Relaxed structures from a DFT study of these cases:
- an O vacancy with added N near the interface of amorphous Al2O3 on amorphous InGa3Zn2O8
- an O vacancy near the interface of amorphous Al2O3 on amorphous InGa3Zn2O8

They can include metastable forms and reference structures, such as a clean host or a free molecule. Learned potentials proposed many of the starting structures, and made any amorphous part.

A periodic cell (Al52Ga30In10NO157Zn20, charge +3), relaxed in r2SCAN:
270
Lattice="11 0 0 0 11 0 0 0 25.3497" pbc="T T T"
Ga 8.398 3.83 0.16
O 0.359 9.89 0.249
O 7.795 9.362 0.292
In 2.535 3.845 0.418
Zn 7.365 0.343 0.607
Zn 3.686 0.66 0.735
O 5.63 7.114 0.718
Ga 9.605 9.13 0.818
Ga 5.66 5.206 0.998
Ga 3.56 7.295 1.009
O 8.977 5.396 1.105
O 5.865 3.22 1.243
In 10.998 6.195 1.226
O 1.597 7.704 1.24
O 3.74 5.353 1.356
O 9.019 2.72 1.531
Zn 10.959 2.859 1.583
O 0.464 0.997 1.698
O 3.119 2.308 1.777
Zn 1.524 9.708 1.849
O 3.373 10.125 1.865
O 9.047 10.547 2.06
O 9.795 7.833 2.227
O 6.386 0.504 2.283
O 0.807 4.427 2.275
Zn 8.292 6.385 2.629
Ga 6.061 2.225 2.74
O 4.061 7.754 2.817
O 5.974 5.423 2.934
Ga 10.342 0.397 3.032
Zn 8.822 3.547 3.179
Zn 4.215 4.644 3.309
O 7.28 7.865 3.335
In 7.39 9.933 3.278
Ga 2.895 1.96 3.545
O 0.41 9.861 3.54
Ga 5.641 7.133 3.633
Ga 3.896 9.815 3.596
O 0.758 6.713 3.744
Ga 10.614 8.155 3.838
Zn 2.562 7.244 3.938
O 4.669 2.748 3.992
Ga 1.11 4.841 4.028
O 8.985 5.178 4.069
O 9.965 1.841 4.152
O 7.232 2.65 4.173
O 2.996 0.345 4.317
O 5.574 9.791 4.332
O 1.722 2.913 4.589
O 2.938 5.321 4.591
O 8.615 10.662 4.882
O 2.94 8.798 5.027
Zn 1.626 10.249 5.091
Ga 8.318 1.469 5.219
O 5.202 7.22 5.474
Ga 5.663 2.642 5.649
O 10.111 8.085 5.569
Zn 10.916 2.717 5.697
O 0.435 4.71 5.772
In 8.41 4.81 5.976
Ga 5.477 8.976 5.991
O 6.749 1.268 6.349
In 2.441 3.942 6.403
O 6.386 4.328 6.368
O 9.038 2.741 6.474
Zn 10.879 6.454 6.477
Zn 3.501 7.048 6.458
In 9.046 9.524 6.61
O 0.536 10.442 6.638
O 4.147 2.678 6.765
O 7.036 9.15 7.023
O 4.718 10.347 7.035
O 1.506 7.291 7.219
O 1.024 2.562 7.434
O 9.269 5.96 7.368
Zn 1.483 0.707 7.69
N 6.289 4.848 7.723
O 3.257 5.403 7.654
Ga 0.801 8.911 7.676
Ga 6.473 10.816 7.73
O 8.548 0.117 8.146
O 4.237 7.944 8.271
Ga 4.388 1.889 8.402
In 8.033 2.242 8.363
O 10.085 8.871 8.383
O 7.283 4.221 8.523
Ga 3.868 9.778 8.621
Ga 4.665 4.824 8.695
O 3.129 0.635 8.767
O 6.084 1.34 8.837
Zn 2.559 7.004 8.949
O 2.005 9.398 8.943
Zn 8.933 5.287 9.132
Ga 0.298 2.807 9.164
O 9.569 3.312 9.474
O 0.168 0.887 9.56
O 4.225 3.265 9.607
O 5.653 9.892 9.59
In 5.917 7.803 9.698
Ga 9.506 10.985 9.811
O 1.512 3.994 9.874
O 7.855 7.134 9.887
Ga 9.517 7.954 9.877
O 4.846 6.012 10.071
O 10.316 6.35 10.149
Zn 1.855 10.993 10.284
O 8.196 1.124 10.553
Zn 6.286 0.459 10.682
O 2.259 6.901 10.847
Ga 2.916 3.277 10.896
O 9.723 9.499 10.957
In 0.703 5.398 11.296
O 3.038 9.804 11.277
O 2.298 1.64 11.44
In 9.13 2.652 11.701
Ga 4.109 6.337 11.765
Zn 7.736 6.35 11.799
O 5.883 7.322 11.992
O 5.196 1.178 12.08
O 10.937 3.567 12.102
O 8.149 4.533 12.107
O 3.369 4.599 12.111
Ga 2.182 8.417 12.059
Zn 3.633 0.182 12.531
O 10.222 1.021 12.773
Ga 0.999 1.455 12.81
O 8.365 7.918 12.886
Ga 9.78 9.135 12.851
O 0.553 8.33 12.99
O 3.43 7.493 13.089
O 0.645 5.658 13.35
Ga 6.134 1.938 13.44
Ga 6.601 8.375 13.449
O 1.923 10.961 13.475
O 7.987 2.153 13.58
O 5.964 3.76 13.645
O 6.494 10.167 13.719
Zn 4.069 4.111 13.812
Al 7.816 4.133 13.818
Al 0.157 4.054 13.907
O 1.378 2.74 14.003
Al 0.687 7.086 14.324
O 9.685 10.034 14.438
Ga 9.41 0.951 14.578
O 9.502 4.016 14.577
O 7.487 5.669 14.728
Al 3.732 7.527 14.916
O 4.185 5.719 15.021
O 5.755 7.639 14.994
O 5.498 1.421 15.135
O 3.384 9.338 15.109
Al 2.011 10.477 15.157
O 2.068 6.845 15.332
O 10.298 7.308 15.331
Al 6.454 10.899 15.306
O 3.289 3.44 15.531
Al 5.877 5.807 15.593
Al 8.733 6.533 15.748
O 10.546 1.915 15.836
Al 1.502 2.508 15.805
O 0.827 4.295 15.792
O 8.055 0.402 15.893
Al 2.519 5.15 15.857
O 2.327 0.958 16.035
Al 9.953 9.023 15.967
O 0.686 9.669 16.042
O 8.268 8.271 16.078
Al 4.795 2.732 16.207
Al 9.817 3.564 16.372
O 5.849 4.154 16.464
O 5.758 9.825 16.485
Al 6.614 8.253 16.723
Al 4.096 9.402 16.752
O 9.015 5.189 16.904
O 8.136 2.873 16.952
O 4.099 7.667 16.969
O 6.738 6.417 17.125
Al 7.363 4.421 17.362
Al 8.035 1.215 17.482
O 2.642 5.309 17.596
O 4.371 1.97 17.691
O 2.945 10.218 17.673
O 1.613 2.59 17.753
Al 1.19 9.641 17.782
Al 2.749 1.045 17.933
Al 2.938 6.985 18.132
O 10.271 9.14 18.11
O 10.391 3.484 18.177
O 1.483 7.972 18.23
O 6.604 0.626 18.326
Al 1.293 4.346 18.37
O 9.442 0.832 18.486
O 6.92 8.565 18.451
O 0.98 0.241 18.588
Al 0 1.827 18.554
O 0.216 5.736 18.592
Al 9.551 5.072 18.941
Al 7.339 6.865 18.913
Al 10.842 7.448 18.952
O 7.59 4.807 19.069
O 9.086 6.881 19.05
Al 5.215 1.574 19.231
Al 6.476 10.088 19.388
Al 9.555 10.267 19.359
O 3.476 0.955 19.698
O 3.573 6.811 19.749
O 4.827 9.375 19.657
O 6.055 2.935 20.129
O 2.021 4.246 20.059
O 6.071 6.469 20.091
O 8.059 10.072 20.234
O 0.577 1.923 20.262
Al 1.096 0.175 20.489
Al 6.248 4.724 20.516
O 5.822 0.484 20.637
Al 5.013 7.851 20.631
O 2.199 9.753 20.595
O 9.88 4.71 20.664
O 0.268 7.511 20.677
Al 3.876 10.479 20.687
Al 3.06 5.513 20.808
O 10.543 10.355 20.789
Al 1.448 3.041 21.242
O 4.483 4.628 21.405
Al 6.667 1.848 21.472
Al 0.154 5.828 21.518
Al 1.829 8.153 21.515
O 6.338 8.595 21.656
O 1.91 6.267 21.903
O 3.692 8.199 21.875
Al 7.722 9.562 21.9
O 8.355 2.335 21.952
O 7.3 4.874 22.021
Al 8.977 4.185 22.118
O 1.133 0.411 22.304
O 2.808 2.461 22.275
O 0.559 4.016 22.367
O 4.039 10.93 22.501
Al 10.75 10.169 22.595
Al 4.241 3.417 22.675
O 9.217 9.05 22.735
O 9.917 6.009 22.79
O 7.234 0.078 22.889
O 5.719 2.458 22.857
O 0.951 8.823 23.041
Al 2.617 0.833 23.055
Al 8.569 1.356 23.442
Al 6.689 5.761 23.431
O 5.118 6.388 23.455
Al 9.364 7.456 23.534
Al 4.312 7.9 23.462
Al 5.501 10.786 23.525
O 10.068 0.474 23.893
O 9.386 3.726 23.905
Al 0.141 4.02 24.033
O 7.695 7.1 24.053
O 5.447 9.134 24.179
O 4.144 3.489 24.457
O 2.262 0.575 24.734
O 3.01 7.95 24.663
O 7.612 1.963 24.826
Al 5.807 2.62 24.76
O 6.727 4.559 24.81
Al 1.193 8.362 24.771
O 5.292 0.837 24.961
O 0.659 2.623 25.03
O 1.033 5.189 25.004
O 10.386 7.706 24.979
Al 6.647 8.159 25.044
Al 0.52 0.752 25.18

A periodic cell (Al52Ga30In10NO157Zn20, charge +4, net moment 1 μB), relaxed in r2SCAN:
270
Lattice="11 0 0 0 11 0 0 0 25.3497" pbc="T T T"
Ga 8.377 3.812 0.167
O 7.774 9.341 0.312
O 0.36 9.881 0.25
In 2.517 3.832 0.389
Zn 7.291 0.306 0.543
Zn 3.683 0.651 0.712
O 5.62 7.109 0.733
Ga 9.598 9.115 0.819
Ga 5.647 5.201 0.978
Ga 3.541 7.277 1.001
O 8.959 5.373 1.139
O 5.861 3.21 1.236
In 10.977 6.186 1.206
O 1.583 7.685 1.237
O 3.726 5.339 1.335
O 8.979 2.713 1.564
Zn 10.921 2.842 1.574
O 0.475 0.993 1.697
O 3.122 2.312 1.759
Zn 1.529 9.674 1.842
O 3.364 10.143 1.875
O 9.065 10.515 2.06
O 9.786 7.81 2.243
O 6.398 0.479 2.264
O 0.77 4.417 2.26
Zn 8.272 6.378 2.638
Ga 6.074 2.196 2.71
O 4.045 7.76 2.809
O 5.95 5.394 2.928
Ga 10.359 0.365 3.016
Zn 8.794 3.552 3.2
Zn 4.203 4.568 3.249
In 7.397 9.901 3.242
O 7.258 7.842 3.355
Ga 2.875 1.908 3.505
O 0.422 9.833 3.545
Ga 5.615 7.104 3.611
Ga 3.902 9.796 3.594
O 0.772 6.704 3.775
Ga 10.617 8.136 3.849
O 4.667 2.666 3.967
Ga 1.127 4.826 3.992
Zn 2.582 7.219 3.963
O 9.962 1.812 4.127
O 8.863 5.157 4.141
O 7.195 2.586 4.226
O 3.014 0.327 4.338
O 5.585 9.818 4.332
O 2.954 5.271 4.545
O 1.726 2.872 4.568
O 8.648 10.59 4.865
O 2.945 8.785 5.046
Zn 1.632 10.235 5.088
Ga 8.364 1.399 5.195
O 5.165 7.226 5.449
Ga 5.656 2.378 5.586
O 10.114 8.031 5.593
Zn 10.949 2.694 5.656
O 0.457 4.686 5.729
Ga 5.5 8.976 5.97
In 8.42 4.81 6.067
O 6.789 1.102 6.328
In 2.475 3.933 6.347
O 9.097 2.66 6.457
Zn 10.947 6.421 6.459
Zn 3.503 7.097 6.495
In 9.025 9.474 6.609
O 0.538 10.468 6.632
O 4.203 2.672 6.725
O 6.748 3.746 7.047
O 7.033 9.063 7.061
O 4.739 10.322 7.06
O 1.525 7.319 7.234
O 1.047 2.588 7.428
O 6.685 5.938 7.401
O 9.47 5.755 7.481
O 3.256 5.403 7.62
Zn 1.491 0.734 7.678
Ga 0.783 8.938 7.654
N 6.228 4.819 7.805
Ga 6.493 10.736 7.807
O 8.534 0.07 8.175
In 8.039 2.195 8.264
O 4.235 7.942 8.335
Ga 4.412 1.888 8.375
O 10.084 8.855 8.379
Ga 3.874 9.78 8.646
O 3.15 0.639 8.757
O 6.119 1.381 8.83
Ga 4.546 4.87 8.782
O 1.99 9.41 8.94
Zn 2.486 7.14 8.985
Ga 0.254 2.86 9.123
Zn 9.214 5.363 9.295
O 9.464 3.378 9.392
O 0.145 0.952 9.542
O 4.197 3.259 9.584
In 6.02 7.774 9.609
O 5.741 9.898 9.571
Ga 9.509 0.024 9.832
O 1.487 4.008 9.867
O 7.963 7.079 9.911
Ga 9.579 8.011 9.935
O 4.95 6.007 10.112
O 10.506 6.484 10.231
Zn 1.851 0.026 10.271
O 8.207 1.179 10.541
Zn 6.314 0.486 10.695
Ga 2.889 3.267 10.893
O 2.348 6.951 10.874
O 9.757 9.559 10.982
O 3.061 9.835 11.248
O 2.283 1.638 11.441
In 0.837 5.426 11.364
In 9.131 2.668 11.737
Ga 4.149 6.404 11.768
Zn 7.736 6.386 11.861
O 5.912 7.379 11.979
O 5.194 1.214 12.056
O 10.924 3.622 12.086
O 3.337 4.637 12.073
O 8.142 4.554 12.087
Ga 2.214 8.476 12.1
Zn 3.655 0.194 12.529
O 10.221 1.037 12.78
Ga 1.004 1.437 12.832
O 8.375 7.974 12.888
Ga 9.804 9.169 12.885
O 0.574 8.35 13.003
O 3.462 7.535 13.108
Ga 6.121 1.968 13.434
O 0.673 5.676 13.393
Ga 6.602 8.424 13.453
O 1.941 10.945 13.468
O 7.974 2.176 13.573
O 5.952 3.793 13.613
O 6.479 10.215 13.709
Zn 4.058 4.153 13.789
Al 7.807 4.158 13.81
Al 0.149 4.071 13.914
O 1.367 2.751 13.991
Al 0.695 7.115 14.355
O 9.7 10.064 14.467
Ga 9.405 0.971 14.599
O 9.491 4.023 14.566
O 7.49 5.702 14.704
Al 3.746 7.553 14.937
O 4.19 5.743 15.011
O 5.763 7.669 14.991
O 5.482 1.452 15.123
O 3.403 9.363 15.119
Al 2.026 10.489 15.168
O 10.296 7.33 15.343
Al 6.441 10.932 15.306
O 2.081 6.875 15.351
O 3.282 3.467 15.51
Al 5.883 5.832 15.581
O 10.544 1.934 15.835
Al 1.498 2.529 15.802
O 0.822 4.309 15.786
Al 8.724 6.561 15.756
O 8.041 0.434 15.89
Al 2.517 5.17 15.854
O 2.329 0.983 16.024
Al 9.961 9.042 16.003
O 0.703 9.676 16.041
O 8.267 8.302 16.075
Al 4.785 2.763 16.2
Al 9.81 3.581 16.372
O 5.853 4.177 16.442
O 5.762 9.85 16.485
Al 6.618 8.278 16.723
Al 4.106 9.424 16.768
O 9.011 5.203 16.892
O 8.13 2.89 16.951
O 4.107 7.686 16.973
O 6.75 6.437 17.109
Al 7.358 4.439 17.356
Al 8.025 1.235 17.485
O 2.643 5.32 17.592
O 4.367 1.999 17.684
O 1.609 2.606 17.748
O 2.945 10.245 17.67
Al 1.198 9.657 17.783
Al 2.747 1.07 17.93
Al 2.938 6.997 18.13
O 10.264 9.156 18.087
O 10.385 3.497 18.173
O 1.484 7.988 18.231
O 6.595 0.642 18.323
Al 1.292 4.359 18.368
O 9.435 0.843 18.48
O 6.915 8.58 18.45
O 0.974 0.255 18.582
Al 10.992 1.84 18.55
O 0.214 5.749 18.581
Al 9.549 5.087 18.936
Al 7.338 6.881 18.91
Al 10.843 7.458 18.945
O 9.086 6.898 19.038
O 7.584 4.829 19.061
Al 5.212 1.594 19.225
Al 9.546 10.276 19.349
Al 6.47 10.106 19.388
O 4.819 9.39 19.649
O 3.477 0.973 19.689
O 3.57 6.82 19.747
O 6.054 2.954 20.12
O 2.014 4.256 20.057
O 6.07 6.488 20.092
O 8.054 10.079 20.23
O 0.567 1.93 20.257
Al 1.083 0.182 20.484
Al 6.245 4.741 20.51
O 5.823 0.501 20.635
Al 5.004 7.865 20.627
O 2.192 9.764 20.587
O 9.873 4.724 20.656
O 0.263 7.52 20.67
Al 3.865 10.495 20.674
Al 3.055 5.522 20.806
O 10.536 10.354 20.779
Al 1.436 3.049 21.237
O 4.48 4.64 21.404
Al 6.668 1.869 21.46
Al 0.146 5.837 21.512
Al 1.822 8.159 21.508
O 6.32 8.618 21.661
O 1.9 6.27 21.901
O 3.681 8.2 21.872
Al 7.718 9.567 21.895
O 8.355 2.341 21.951
O 7.296 4.879 22.016
Al 8.978 4.195 22.116
O 1.121 0.413 22.299
O 2.797 2.467 22.268
O 0.535 4.011 22.362
O 4.029 10.935 22.489
Al 10.742 10.168 22.587
Al 4.235 3.419 22.663
O 9.21 9.049 22.731
O 5.715 2.463 22.847
O 9.909 6.01 22.786
O 7.236 0.072 22.896
Al 2.607 0.837 23.042
O 0.941 8.823 23.036
Al 8.566 1.354 23.437
Al 6.682 5.758 23.425
O 5.113 6.393 23.473
Al 9.352 7.456 23.527
Al 4.299 7.901 23.459
Al 5.496 10.774 23.497
O 10.063 0.468 23.894
O 9.37 3.738 23.916
Al 0.124 4.017 24.028
O 7.687 7.095 24.053
O 5.432 9.133 24.182
O 4.138 3.481 24.448
O 2.258 0.58 24.724
Al 5.803 2.619 24.741
O 2.998 7.95 24.663
O 7.608 1.964 24.822
O 6.715 4.555 24.805
Al 1.183 8.357 24.762
O 5.3 0.825 24.947
O 0.641 2.619 25.031
O 1.021 5.187 24.993
O 10.368 7.702 24.98
Al 6.628 8.146 25.039
Al 0.516 0.742 25.174

A periodic cell (Al52Ga30In10NO157Zn20, charge +5), relaxed in r2SCAN:
270
Lattice="11 0 0 0 11 0 0 0 25.3497" pbc="T T T"
Ga 8.347 3.782 0.139
In 2.5 3.812 0.328
O 7.754 9.303 0.334
O 0.354 9.865 0.26
Zn 7.224 0.255 0.458
Zn 3.675 0.613 0.676
O 5.598 7.092 0.746
Ga 9.589 9.096 0.822
Ga 5.623 5.184 0.958
Ga 3.52 7.253 1.013
O 8.918 5.349 1.118
O 5.83 3.184 1.201
In 10.938 6.16 1.168
O 3.697 5.313 1.309
O 1.563 7.647 1.261
O 8.951 2.676 1.538
Zn 10.891 2.837 1.555
O 0.477 0.996 1.704
O 3.079 2.3 1.707
Zn 1.529 9.632 1.836
O 3.358 10.126 1.87
O 9.075 10.474 2.071
O 6.366 0.411 2.196
O 0.691 4.424 2.27
O 9.789 7.777 2.263
Ga 6.052 2.127 2.631
Zn 8.254 6.378 2.606
O 4.035 7.739 2.84
O 5.894 5.342 2.925
Ga 10.363 0.342 3.005
Zn 8.694 3.533 3.14
Zn 4.146 4.495 3.185
In 7.384 9.865 3.2
Ga 2.798 1.843 3.427
O 7.231 7.809 3.366
O 0.437 9.82 3.541
Ga 5.604 7.04 3.635
Ga 3.906 9.758 3.581
O 4.612 2.557 3.875
O 0.773 6.705 3.917
Ga 10.625 8.137 3.859
Ga 1.04 4.812 3.997
Zn 2.602 7.171 4.019
O 9.95 1.758 4.147
O 8.812 5.117 4.083
O 7.143 2.478 4.186
O 3.018 0.302 4.327
O 5.583 9.862 4.337
O 2.896 5.189 4.5
O 1.702 2.82 4.559
O 8.599 10.544 4.866
O 2.962 8.761 5.091
Zn 1.642 10.209 5.082
Ga 8.345 1.355 5.184
Ga 5.549 2.105 5.43
O 5.177 7.229 5.483
O 10.208 8.097 5.641
Zn 0.014 2.518 5.651
O 0.295 4.628 5.713
In 8.839 4.694 6.028
Ga 5.513 8.997 5.96
O 6.784 1.101 6.342
In 2.533 3.886 6.273
O 9.102 2.591 6.485
Zn 0.037 6.458 6.474
Zn 3.51 7.177 6.574
In 8.991 9.448 6.615
O 0.566 10.542 6.618
O 4.304 2.674 6.683
O 7.017 9.064 7.082
O 4.756 10.348 7.063
O 6.959 4.059 7.27
O 1.545 7.355 7.322
O 1.113 2.598 7.412
O 3.353 5.375 7.471
O 9.459 5.911 7.481
O 6.602 6.154 7.489
Ga 0.758 8.994 7.615
Zn 1.565 0.738 7.7
N 6.274 5.038 7.781
Ga 6.516 10.746 7.83
O 8.537 0.068 8.172
In 8.102 2.186 8.337
Ga 4.475 1.942 8.364
O 4.22 7.989 8.424
O 10.089 8.931 8.412
Ga 3.907 9.843 8.664
O 3.216 0.693 8.783
O 6.168 1.428 8.838
Ga 4.455 4.958 8.82
O 1.984 9.493 8.905
Ga 0.321 2.875 9.12
Zn 2.42 7.398 9.114
O 9.54 3.423 9.349
Zn 9.309 5.386 9.281
O 0.183 0.97 9.525
O 4.221 3.31 9.569
O 5.77 9.958 9.591
Ga 9.56 0.009 9.808
In 6.006 7.845 9.752
O 1.537 4.035 9.868
O 7.964 7.106 9.921
Ga 9.578 8.035 9.948
O 4.951 6.033 10.15
O 10.546 6.527 10.232
Zn 1.88 0.057 10.292
O 8.272 1.217 10.506
Zn 6.362 0.543 10.709
Ga 2.922 3.278 10.908
O 2.346 6.992 10.943
O 9.771 9.577 10.999
O 3.085 9.834 11.237
In 0.856 5.445 11.381
O 2.31 1.651 11.454
In 9.171 2.673 11.766
Ga 4.137 6.424 11.809
Zn 7.777 6.397 11.881
O 5.212 1.246 12.049
O 5.919 7.409 11.991
O 10.954 3.639 12.081
O 8.164 4.561 12.083
O 3.345 4.651 12.088
Ga 2.226 8.533 12.182
Zn 3.702 0.189 12.532
O 10.247 1.037 12.787
Ga 1.033 1.424 12.851
O 8.382 7.996 12.889
Ga 9.815 9.188 12.905
O 0.577 8.368 13.042
O 3.486 7.57 13.143
Ga 6.134 1.984 13.444
O 0.669 5.692 13.407
Ga 6.617 8.441 13.479
O 1.976 10.92 13.459
O 7.987 2.174 13.565
O 5.969 3.809 13.607
O 6.462 10.233 13.706
Zn 4.075 4.157 13.804
Al 7.82 4.171 13.809
Al 0.164 4.08 13.926
O 1.374 2.751 13.995
Al 0.69 7.121 14.387
O 9.7 10.077 14.483
Ga 9.409 0.976 14.614
O 9.5 4.015 14.561
O 7.502 5.716 14.697
O 4.199 5.75 15.014
Al 3.756 7.561 14.97
O 5.771 7.676 14.999
O 5.479 1.464 15.12
O 3.414 9.369 15.136
Al 2.037 10.487 15.177
Al 6.434 10.943 15.311
O 2.088 6.877 15.365
O 10.292 7.333 15.372
O 3.287 3.474 15.511
Al 5.894 5.835 15.579
O 10.548 1.936 15.842
Al 1.499 2.532 15.809
O 0.828 4.313 15.783
Al 8.714 6.573 15.781
O 8.033 0.443 15.888
Al 2.524 5.172 15.859
O 2.33 0.987 16.017
Al 9.961 9.049 16.023
O 0.71 9.674 16.039
O 8.262 8.321 16.072
Al 4.784 2.769 16.206
Al 9.806 3.578 16.374
O 5.856 4.182 16.439
O 5.763 9.857 16.49
Al 6.619 8.287 16.727
Al 4.111 9.43 16.789
O 9.009 5.197 16.892
O 8.127 2.888 16.951
O 4.111 7.689 16.981
O 6.766 6.443 17.101
Al 7.358 4.434 17.359
Al 8.016 1.235 17.489
O 2.645 5.319 17.597
O 4.361 2 17.683
O 1.606 2.606 17.745
O 2.939 10.25 17.675
Al 1.196 9.657 17.784
Al 2.741 1.074 17.931
Al 2.933 6.997 18.132
O 10.257 9.156 18.075
O 10.382 3.496 18.171
O 1.48 7.988 18.231
O 6.585 0.64 18.322
Al 1.289 4.358 18.366
O 9.425 0.839 18.478
Al 10.981 1.836 18.545
O 6.908 8.581 18.453
O 0.964 0.255 18.577
O 0.212 5.747 18.577
Al 9.546 5.088 18.929
Al 7.335 6.883 18.912
Al 10.84 7.454 18.942
O 9.083 6.9 19.028
O 7.576 4.834 19.061
Al 5.203 1.591 19.221
Al 9.533 10.27 19.343
Al 6.461 10.107 19.39
O 4.809 9.387 19.645
O 3.47 0.972 19.686
O 3.562 6.822 19.75
O 6.044 2.957 20.103
O 2.008 4.251 20.054
O 6.067 6.495 20.095
O 8.045 10.07 20.229
O 0.552 1.923 20.252
Al 1.063 0.175 20.478
Al 6.235 4.744 20.498
O 5.823 0.501 20.632
Al 4.991 7.865 20.629
O 2.174 9.755 20.578
O 9.862 4.725 20.651
O 0.252 7.511 20.67
Al 3.841 10.486 20.658
Al 3.044 5.52 20.802
O 10.521 10.34 20.774
Al 1.426 3.041 21.225
Al 6.664 1.876 21.436
O 4.473 4.641 21.393
Al 0.137 5.829 21.511
Al 1.809 8.149 21.504
O 6.295 8.631 21.673
O 8.35 2.326 21.933
O 1.889 6.261 21.901
O 3.665 8.194 21.876
Al 7.714 9.556 21.891
O 7.284 4.869 22.006
Al 8.963 4.179 22.098
O 1.102 0.402 22.292
O 2.785 2.453 22.252
O 0.524 3.999 22.351
O 4.01 10.92 22.469
Al 4.224 3.404 22.631
Al 10.73 10.153 22.58
O 9.201 9.031 22.728
O 5.707 2.456 22.821
O 9.909 5.992 22.797
O 7.237 0.048 22.905
Al 2.592 0.824 23.026
O 0.929 8.812 23.037
Al 8.56 1.342 23.423
Al 6.664 5.747 23.412
O 5.1 6.391 23.488
Al 9.336 7.44 23.521
Al 4.273 7.892 23.465
Al 5.484 10.743 23.454
O 10.051 0.45 23.895
O 9.348 3.712 23.898
Al 0.097 4.003 24.009
O 7.672 7.079 24.048
O 5.41 9.121 24.19
O 4.126 3.468 24.415
O 2.241 0.567 24.709
Al 5.785 2.604 24.703
O 2.977 7.938 24.678
O 7.586 1.951 24.799
O 6.691 4.54 24.789
Al 1.168 8.346 24.758
O 5.283 0.805 24.907
O 0.617 2.607 25.02
O 0.998 5.169 24.977
O 10.35 7.691 24.983
Al 6.603 8.118 25.033
Al 0.503 0.729 25.166
